Calculated properties

monoclinic Nb6C5 (C2/m, no. 12), Na replacing Nb (site 1 of 2), 1 in 18 / r2SCAN+SOC / DOS within ~0.4 eV of EF: 0.290 states/eV per atom